Calculated properties

formula & space group & method & remark & result & measured \\
\hline
Cu2CeSi2 & I4/mmm, tetragonal & r²SCAN & - & elastic constant C33 198 GPa; elastic constant C44 90.9 GPa; elastic constant C66 68.0 GPa & - \\
thenardite (sodium sulphate) & - & HSE06+D3 & of the electrons alone, at long wavelengths & refractive index 1.47; birefringence 0.0147 & refractive index = 1.485 (at 589 nm), size of the birefringence = 0.013 (thenardite) \\